TlCdSb in Pnma, (010) surface, 4.9 Å film | DFT-r2SCAN | electron affinity (EA): 3.47 eV